compound	system	method	remark	result
Pt(111) surface carrying 3.7 adsorbed chlorine atoms per nm², with no termination before adsorption	removal of one surface atom as PtCl2(g), 0.80 nm² cell	RPBE//r²SCAN+rVV10	not checked against measurements; an upper bound	removal energy (at the easiest site found, with any ligands taken from the surface) 2.99 eV
amorphous InGaZnO4	Zn atom (bonded to 4 O; 3.05 Å from the defect) at an O vacancy holding one H (charge +1; as H on metal; the missing O was bonded to 3 In and 1 Zn; nearest metals In at 2.1 Å, In at 2.3 Å, In at 2.4 Å, Zn at 2.4 Å and Zn at 3.0 Å)	LAK on r²SCAN geometries	such values missed their lab check; a learned potential made the glass	quadrupole coupling C_Q of ⁶⁷Zn -15.3 MHz
AlH(CH3)2* + TaBr5* → AlH(CH3)2Br* + TaBr4* step on the (110) surface of Al3Ta with Al termination	-	rev-vdW-DF2	this method missed its lab check; further bonds break past the saddle	activation barrier from the separately adsorbed reactants 0.24 eV
4H-SiC	Ge atom occupying a C lattice site, on the 2b site with 4 Si neighbours at a mean 1.88 Å	DD-RSH-CAM	-	distance from the Ge atom to its nearest neighbour, Si (charge +2) 2.20 Å; displacement of the Ge atom from the lattice site (charge +2) 0.06 Å; distance from the Ge atom to its nearest neighbour, Si (charge +1) 2.18 Å; displacement of the Ge atom from the lattice site (charge +1) 0.04 Å; distance from the Ge atom to its nearest neighbour, Si (charge 0) 2.17 Å; displacement of the Ge atom from the lattice site (charge 0) 0.00 Å